Compound & Space group & System & Method & Remark & Result \\
\hline
β-trisilicon tetranitride & P6$_{3}$/m, hexagonal & Se$_{\mathrm{N}}$ defect, 2c (on the threefold axis) N site, charge -1, no free-carrier scattering, 1e20 defects/cm³, averaged over directions & r²SCAN + T-matrix and Boltzmann transport & this method missed its lab check on dopants that give free carriers; may not be converged in the phonon mesh; this method makes the pure crystal's conductivity far too high & κ$_{L}$ (300 K, defect mass perturbation only) 110 W/m-K \\
elemental silicon-I & - & Cl$_{\mathrm{Si}}$ defect, charge +2, 1 unpaired electron, no free-carrier scattering, 1e20 defects/cm³ & r²SCAN + T-matrix and Boltzmann transport & this method missed its lab check on dopants that give free carriers; leaves out scattering by the defect's spin or reorientation; rough, as an atom is too loosely held to be harmonic; its structure depends on the supercell's size & κ$_{L}$ (300 K, defect mass perturbation only) 159 W/m-K; lattice thermal conductivity at 300 K with defect scattering from force-constant changes only 45.2 W/m-K \\